Calculated properties

interface of In₀.₁₂₅Ga₀.₈₇₅As₀.₆₂₅Sb₀.₃₇₅ with In₀.₃₁₂₅Al₀.₆₈₇₅As₀.₃₇₅Sb₀.₆₂₅ (substrate: InP(001)) by HSE06 + spin-orbit coupling → CBO (In₀.₃₁₂₅Al₀.₆₈₇₅As₀.₃₇₅Sb₀.₆₂₅ − In₀.₁₂₅Ga₀.₈₇₅As₀.₆₂₅Sb₀.₃₇₅) 0.635 eV, theoretical bandgap of In₀.₁₂₅Ga₀.₈₇₅As₀.₆₂₅Sb₀.₃₇₅ 0.596 eV, theoretical bandgap of In₀.₃₁₂₅Al₀.₆₈₇₅As₀.₃₇₅Sb₀.₆₂₅ 1.17 eV
P-31m Li2ZrF6(10-10) on R-3c AlF3(10-14), fit 2 by r2SCAN+rVV10 with HSE06 band edges → VBO (Li₂ZrF₆ − AlF₃) -0.424 eV, CBO (Li₂ZrF₆ − AlF₃) -2.19 eV
1L-SnS₂/1L-WSi₂N₄ by HSE06 with r2SCAN's spin-orbit shift → theoretical bandgap of WSi₂N₄ 2.73 eV, theoretical bandgap of SnS₂ 2.46 eV
rhombohedral perovskite LaAlO₃, partner: Ni(111) by r2SCAN+rVV10 → W_ad on Ni(111) (r²SCAN+rVV10) 1.41 J/m^2
film of F4̄3m ZnSe(110) on Pm3̄m CsPbCl₃(110) by r2SCAN+rVV10 → work per unit area to separate the interface into two free surfaces 0.392 J/m^2, shortest distance across the interface 2.40 Å, interface dipole barrier 0.827 eV
Fm3̄m NaCl(100)/I4̄2d CuAlTe₂(001) interface by r2SCAN+rVV10 with HSE06 band edges → VBO (NaCl − CuAlTe₂) -1.71 eV, CBO (NaCl − CuAlTe₂) 2.87 eV
Fm-3m ScSb(100) on Fm-3m BaS(100) by r2SCAN+rVV10 → shortest distance across the interface 2.54 Å, interface dipole barrier 1.15 eV
hexagonal Hf₃Ti₃Ge₂B (space group P6̄2m, No. 189) by DFT-r2SCAN → net magnetization 0.00 μ_B/atom
Cu2Mg11S12 (space group R-3m) by DFT-r2SCAN → net magnetization 0.00 μ_B/atom
film of P3̄m1 HfTe₂(0001) on Fm3̄m BaTe(100) by r2SCAN+rVV10 → shortest distance across the interface 3.81 Å, interface dipole barrier 0.424 eV
film of P6₃/mmc Ti₂AlN(0001) on Fm3̄m Li₃Sb(110), fit 4 by r2SCAN+rVV10 (remark: this method failed a lab check: work of separation) → work per unit area to separate the interface into two free surfaces 2.17 J/m^2
tetragonal Sr₂BeSi₂O₇ (space group P4̄2₁m, No. 113) by DFT-r2SCAN → mass density 3.90 g cm⁻³, energy above the convex hull of competing phases 2 meV atom⁻¹, cohesive energy of the solid 6.27 eV atom⁻¹
Sr on a Ge(111) substrate by DFT-r2SCAN → interface energy -2.24 J/m^2
β-Al0.25In0.5Ga1.25O3/β-Al0.5In0.25Ga1.25O3 on β-Ga2O3(010) by a dielectric-dependent hybrid + spin-orbit coupling (remark: this method failed a lab check: barrier for holes) → VBO (β-Al₀.₂₅In₀.₅Ga₁.₂₅O₃ − β-Al₀.₅In₀.₂₅Ga₁.₂₅O₃) 0.0551 eV
P63/mcm Ti5Si3(10-10) on P42/nmc HfO2(100), fit 2 by r2SCAN+rVV10 with HSE06 band edges (remark: this method failed a lab check: a barrier's change between two metals on one substrate) → n-type Schottky barrier height 1.36 eV, p-type Schottky barrier height 4.95 eV
cubic V₂MnFe (space group Fm3̄m, No. 225) by DFT-r2SCAN → formation energy from the elements -0.15 eV atom⁻¹